Calculated properties

FeAl3Si2 (Pbcn), dilute Nb solute by r²SCAN (remark: it replaces Al; with a chemical potential of -0.04 eV for the replaced atom) -> impurity solution energy relative to its pure element 0.17 eV
tetragonal Sr3SiO5 (P4/ncc, tetragonal) by r²SCAN -> shortest Si–O bond length 1.63 Å, shortest Sr–O bond length 2.47 Å
MgZnSe2 (Pmc21), V on Mg's site by r²SCAN+rVV10 with HSE06 band edges -> number of unpaired spins in charge state +1 2, number of unpaired spins in charge state 0 3
tetragonal GaZn2CoSr (P4/mmm, tetragonal), (100) slab, top layer SrZn, then CoZnGa by r²SCAN -> WF 3.18 eV